DFT-HSE06 run on TiVO4 (Pmc21, no. 26) finished: calculated HOMO-LUMO energy gap ΔEHL = 2.195 eV, maximum site-projected spin moment = 0.806 μ_B
DFT-PBEsol run on ordered Cd0.25Hg0.5Zn0.25Te (P-42m, no. 111), Hg_Cd^0 defect, supercell of 32 atoms finished: calculated HOMO-LUMO energy gap ΔEHL = 0.000 eV
vdW-DF2 run on ordered AgGaSe1.5Te0.5 (C2, no. 5), S_Se defect (site 1 of 2), substitution level 1/12 finished: calculated HOMO-LUMO energy gap ΔEHL = 0.147 eV
DFT-HSE06 run on Cd2HgS3 (P1, no. 1), Cu_Cd defect (site 2 of 3), substitution level 1/12 finished: calculated HOMO-LUMO energy gap ΔEHL = 0.594 eV, net spin magnetization integrated over the cell = 1 μ_B, maximum site-projected spin moment = 0.533 μ_B
HISS run on Sb3Te2S (P-3m1, no. 164), Bi_Sb defect (site 2 of 3), substitution level 1/18 (remark: doubtful: the k-points may have missed a band edge, or a crossing of bands) finished: calculated HOMO-LUMO energy gap ΔEHL = 0.152 eV
SCAN0 run on Sr2AlO3H (I4mm, no. 107), V_H^0 defect, supercell of 35 atoms finished: calculated HOMO-LUMO energy gap ΔEHL = 2.572 eV, net spin magnetization integrated over the cell = 1 μ_B, maximum site-projected spin moment = 0.040 μ_B
revTPSS run on GaAl7N7As (Pm), In substituting for Al (site 1 of 7), 1 in 14 finished: calculated HOMO-LUMO energy gap ΔEHL = 0.000 eV
DFT-HSE06 run on chalcopyrite AgAlS2 (I-42d), In substituting for Ag, 1 in 8 finished: calculated HOMO-LUMO energy gap ΔEHL = 1.126 eV
DFT-HSE06 run on MnPdO4, Cl_O defect (next to 2 Mn and 1 Pd) in a sheet, substitution level 1/24 (remark: not the ground state) finished: calculated HOMO-LUMO energy gap ΔEHL = 1.551 eV, net spin magnetization integrated over the cell = 17 μ_B, maximum site-projected spin moment = 2.819 μ_B
DFT (LDA) run on Mg5Zn3O8 (F222), neutral F interstitial, 32-atom cell finished: calculated HOMO-LUMO energy gap ΔEHL = 0.837 eV
DFT-HSE06 run on Ti3Al (P63/mmc), Pb substituting for Ti, 1 in 18 finished: calculated HOMO-LUMO energy gap ΔEHL = 0.081 eV
DFT (LDA) run on ordered In0.5Ga0.5P0.25As0.75 (Cmm2, no. 35), Mg_In defect, substitution level 1/8 finished: calculated HOMO-LUMO energy gap ΔEHL = 0.000 eV
HISS run on V2Se3, 2D form (remark: doubtful: the k-points may have missed a band edge, or a crossing of bands) finished: calculated HOMO-LUMO energy gap ΔEHL = 0.024 eV
DFT-r2SCAN run on Si3Ge2Sn (Cm, no. 8), N_Ge defect (next to 1 Ge, 1 Si and 2 Sn), substitution level 1/12 finished: calculated HOMO-LUMO energy gap ΔEHL = 0.000 eV
DFT-HSE06 run on Cd2GeAs4 (Pnma, no. 62), Bi_Cd defect, substitution level 1/8 finished: calculated HOMO-LUMO energy gap ΔEHL = 0.000 eV
HISS run on Al7As2Sb5 (Cm, no. 8), V_Al^0 defect (site 2 of 7), supercell of 42 atoms (remark: doubtful: a hybrid seldom loses a moment, so this one has probably kept a false state from its start) finished: calculated HOMO-LUMO energy gap ΔEHL = 0.000 eV, net spin magnetization integrated over the cell = 0.000 μ_B, maximum site-projected spin moment = 0.370 μ_B
DFT-HSE06 run on NaMgIrH6 (F-43m, no. 216), Mn_Ir defect, substitution level 1/4 finished: calculated HOMO-LUMO energy gap ΔEHL = 2.886 eV, net spin magnetization integrated over the cell = 2 μ_B, maximum site-projected spin moment = 2.082 μ_B
DFT-PBEsol run on In2SSeTe, 2D form finished: calculated HOMO-LUMO energy gap ΔEHL = 0.000 eV
DFT-HSE06 run on Sn5Ge2Si5 (P1, no. 1), Ge_Sn^0 defect (site 2 of 5), supercell of 24 atoms finished: calculated HOMO-LUMO energy gap ΔEHL = 0.072 eV
optPBE-vdW run on CuSnAsS4 (Imma, no. 74), V_Sn^0 defect, supercell of 28 atoms finished: calculated HOMO-LUMO energy gap ΔEHL = 0.000 eV
BLYP run on PbSnSTe (P-1), I substituting for Te (next to 4 Pb and 2 Sn), 1 in 8 finished: calculated HOMO-LUMO energy gap ΔEHL = 0.000 eV
vdW-DF2 run on RbInBiH (R3m, no. 160), Te_Bi defect, substitution level 1/8 finished: calculated HOMO-LUMO energy gap ΔEHL = 0.000 eV
DFT-r2SCAN run on Mg2CuAs2O8 (P-1, no. 2), V_O^0 defect (site 1 of 4), supercell of 26 atoms finished: calculated HOMO-LUMO energy gap ΔEHL = 1.418 eV
DFT-HSE06 run on In2GaSb3 (P3m1, no. 156), B_Ga defect (site 1 of 2), substitution level 1/8 finished: calculated HOMO-LUMO energy gap ΔEHL = 0.000 eV